First-principles data

compound  space group  case  functional  remark  result
pyrochlore Ir2Lu2O7  -  -  r²SCAN  -  Ir-projected spin moment magnitude from a calculation with spin-orbit coupling 0.37 Bohr magnetons
V2BaTeO8  #14  Te-on-vanadium antisite (Te_V), 4e (0.49, 0.16, 0.41), under optimal growth conditions for forming this defect  r2SCAN with HSE06 band edges  further charges may be stable  midgap formation energy 1.49 eV
PtNiCoV  #47  -  r²SCAN  -  EFG Vzz (Pt) 5.18 ×10²¹ V/m²; ηQ(Pt) 0.81
RbAgF3  I4/mcm  -  r²SCAN  -  CIELAB lightness L* 84; CIELAB red-green coordinate a* -25; b* 65; chroma C* 69